Calculated properties

crystal; system; functional; remark; log10[uptake rate on Co(0001) / uptake rate on SiO2] at 150 °C
clean cobalt (0001) versus OH-terminated amorphous SiO2 (4.1 OH/nm²); "initial uptake of tricarbonyl(trimethylenemethane)ruthenium after the inhibitor aniline (100 Pa; a full layer wherever it stays), P_prec = 10 Pa"; transition-state theory on optB88-vdW//r2SCAN+rVV10 (no better than guessing on published processes); "r2SCAN+rVV10 missed its lab check on sticking probabilities; first steps on ideal surfaces, not a film's selectivity; one patch of a glass that a learned potential made; the reference surface relaxed to a lower form; the slab has a lower form; this approach missed its lab check on selectivity; uptake on Co(0001) is rough"; -3.5